First-principles data

DD-r²SCAN run on anatase TiO2 in I41/amd, N on O's site, net spin 2 μB at charge +3 and 1 μB at charge +2, in a metastable form at charge +2 (remark: one charge is never the lowest (negative U)) finished: mass-weighted displacement ΔQ between the charge states (+3/+2) = 4.22 amu^½ Å, largest displacement of an atom between the charge states (+3/+2) = 0.63 Å
DFT-HSE06 run on β-silicon carbide, point defect Au(Si), N↑ − N↓ equivalent to 2 μB at q = +1 and 3 μB at q = 0 finished: mass-weighted displacement ΔQ between the charge states (+1/0) = 0.58 amu^½ Å, largest displacement of an atom between the charge states (+1/0) = 0.05 Å
DD-r²SCAN run on monoclinic hafnium oxide, H(i)–W(Hf), N↑ − N↓ equivalent to 1 μB at q = -2 and 0 μB at q = -3 finished: mass-weighted displacement ΔQ between the charge states (-2/-3) = 2.50 amu^½ Å, largest displacement of an atom between the charge states (-2/-3) = 0.20 Å
DFT-HSE06 run on germanium monovacancy near the interface of SiO2 with the (001) face of germanium, 2.0 Å into the Ge from interface 1, at a site bonded to 4 Ge (remark: one site in one model; not converged with the cell's size; this method missed its lab check) finished: mass-weighted displacement ΔQ between the charge states (0/-2) = 13.2 amu^½ Å